Computed values

Compound  System  Theory  Remark  Result
SiO2 (001) [P41212]/SnO2 (100) interface  -  r²SCAN+rVV10 with HSE06 band edges  -  valence offset (film less substrate) 0.03 eV; conduction offset (film less substrate) 4.74 eV
Pnma NiSi(001) on Fm-3m PbS(110)  -  r²SCAN+rVV10  this method failed a lab check: work of separation  work of separation 1.42 J/m²
Rh3Ti/a-ZrO2 interface  -  DFT-r2SCAN  a learned potential made the glass  work function of the parted electrode 4.338 eV; unrelaxed work of separation 2.418 J/m²
Si (111) with a Ni3Si overlayer, with Pt segregation  -  DFT-r2SCAN  -  interface energy 0.19 J/m²
GdSb (100) covered by TiAlN2 (001) [rock salt (100)]  -  r²SCAN+rVV10  -  work of separation 1.30 J/m²; shortest distance across 2.79 Å; contact potential -2.43 eV
junction between In0.375Ga0.625P0.3125Sb0.6875 and Cd0.5Mg0.5Se0.6875Te0.3125, pseudomorphic on InAs(110)  -  HSE06 + spin-orbit coupling  -  hole barrier from the first layer into the second 1.202 eV; calculated second layer's gap 1.923 eV
B incorporated on Al or Ga sites at the Al0.5Ga0.5As/GaAs(001) heterojunction interface  1.56 x 10^14 cm^-2  DFT-r2SCAN  -  energy relative to the main interface site (in place of Ga, in the interior of GaAs) 0.00 eV; energy relative to the main interface site (in place of Ga, in the eighth atomic layer of GaAs) 0.00 eV; energy relative to the main interface site (in place of Ga, in the fourth atomic layer of GaAs) 0.00 eV; energy relative to the main interface site (in place of Ga, in the second atomic layer of GaAs) 0.02 eV; energy relative to the main interface site (in place of Ga, in the first atomic layer of Al0.5Ga0.5As) 0.07 eV; energy relative to the main interface site (in place of Al, in the first atomic layer of Al0.5Ga0.5As) 0.02 eV
Cr (110)/NbO (110)  -  r²SCAN+rVV10  -  work of separation 3.28 J/m²; work of adhesion (at most twice the metal's surface energy) 3.28 J/m²; contact angle 87 degrees; spacing 1.85 Å
CdZnTe2 (112) [zincblende (110)]/AgAlTe2 (110) interface, coincidence cell 2  -  r²SCAN+rVV10  not checked against measurements  valence offset (film less substrate) -0.01 eV; conduction offset (film less substrate) -0.47 eV
a-Ge0.8Sc0.2O1.9 in contact with 4H-SiC  -  DFT-r2SCAN  a learned potential made the glass  insulator density 3.563 g/cm³; insulator's optical permittivity 2.788
Zn(0001) on ZrO2(101) (tetragonal zirconia structure)  -  r²SCAN+rVV10  this method failed a lab check: a work of adhesion's change between two substrates  work of separation 0.60 J/m²; work of adhesion (at most twice the metal's surface energy) 0.60 J/m²; contact angle 88 degrees
Ni2Ge on Cd2SeTe(110)  -  r²SCAN with HSE06 band edges  this method failed a lab check: a barrier's change between two contacts on one III–V crystal; this method failed a lab check: a barrier's change between two nitrides or other such compounds on Si or Ge  electron barrier -0.08 eV; hole barrier 1.17 eV
Mn2Au (103) covered by Co2B (101)  -  r²SCAN+rVV10  -  work of separation 3.53 J/m²; shortest distance across 2.26 Å; contact potential 0.02 eV
La2TiO5 (100)/SnO (001) interface  -  r²SCAN+rVV10 with HSE06 band edges  -  valence offset (film less substrate) -3.00 eV; conduction offset (film less substrate) 1.85 eV
IrO2 (100)/NbRuSb (110)  -  r²SCAN+rVV10 with HSE06 band edges  this method failed a lab check: a barrier's change between two metals on one substrate  electron barrier 0.75 eV; hole barrier 0.24 eV
NiAl(110) on Ta-ended TaN(10−12) (tungsten carbide structure)  -  r²SCAN+rVV10  -  work of separation 3.32 J/m²; work of adhesion (at most twice the metal's surface energy) 3.32 J/m²; contact angle 48 degrees; spacing 1.92 Å